First-principles data

We ran GGA-PBEsol on the (010) surface of Ba2LaTaO6 (C2/m) (6.0 Å film) and found that its avg. NN distance rNN is 2.127 angstrom, its slab thickness d between the centres of the outermost atoms is 4.824 angstrom and its shortest interatomic distance is 1.856 angstrom.
We ran GGA-PBEsol on a (0001)-oriented surface of rhombohedral In2O3 (7.2 Å slab) and found that its avg. NN distance rNN is 2.068 angstrom, its slab thickness d between the centres of the outermost atoms is 4.911 angstrom and its shortest interatomic distance is 1.993 angstrom.
We ran r²SCAN on a (100)-oriented surface of orthorhombic ordered PtGe0.5Si0.5 (Pmma) (9.8 Å slab) and found that its avg. NN distance rNN is 2.445 angstrom, its slab thickness d between the centres of the outermost atoms is 7.651 angstrom and its shortest interatomic distance is 2.410 angstrom.
When a (11-20)-oriented surface of rhombohedral CdSnPAs (R3m) (4.2 Å slab) is calculated with GGA-PBEsol, the avg. NN distance rNN is 2.504 angstrom, the slab thickness d between the centres of the outermost atoms is 3.128 angstrom and the shortest interatomic distance is 2.444 angstrom.
When a (110)-oriented surface of full-Heusler NbFe2Al (8.4 Å slab) is calculated with GGA-PBE (remark: doubtful), the avg. NN distance rNN is 2.487 angstrom, the slab thickness d between the centres of the outermost atoms is 6.484 angstrom and the shortest interatomic distance is 2.429 angstrom.
We ran GGA-PBEsol on a (11-20) film of MgBi (about 9 Å thick, with Cd for the outermost Mg) and found that its avg. NN distance rNN is 3.023 angstrom, its thickness between the outermost atoms is 6.908 angstrom and its first-neighbor distance from a substitutional site to the film's host atoms is 2.975 angstrom.
When a (010)-oriented surface of orthorhombic VW3Si8 (Immm) (3.9 Å slab) is calculated with GGA-PBE, the avg. NN distance rNN is 2.501 angstrom, the slab thickness d between the centres of the outermost atoms is 2.500 angstrom and the shortest interatomic distance is 2.431 angstrom.
We ran GGA-PBE on a (001)-oriented surface of NaCl-type InAs (14.4 Å slab) and found that its avg. NN distance rNN is 2.829 angstrom, its slab thickness d between the centres of the outermost atoms is 11.66 angstrom and its shortest interatomic distance is 2.764 angstrom.
We ran r²SCAN on the (010) surface of MgCd2SeTe2 (Cm) (11.2 Å film) and found that its avg. NN distance rNN is 2.653 angstrom, its slab thickness d between the centres of the outermost atoms is 9.609 angstrom and its shortest interatomic distance is 2.496 angstrom.
When a (110)-oriented surface of Heusler FeCo2Ge (6.0 Å slab) is calculated with GGA-PBEsol, the avg. NN distance rNN is 2.392 angstrom, the slab thickness d between the centres of the outermost atoms is 4.225 angstrom and the shortest interatomic distance is 2.345 angstrom.
When the (11-20) surface of PbMgSe2 (R-3m) (8.1 Å film) is calculated with r²SCAN, the avg. NN distance rNN is 2.637 angstrom, the slab thickness d between the centres of the outermost atoms is 6.838 angstrom and the shortest interatomic distance is 2.551 angstrom.
When a (010)-oriented surface of monoclinic TiWAl6 (C2/m) (3.8 Å slab) is calculated with GGA-PBE, the avg. NN distance rNN is 2.635 angstrom, the slab thickness d between the centres of the outermost atoms is 2.046 angstrom and the shortest interatomic distance is 2.590 angstrom.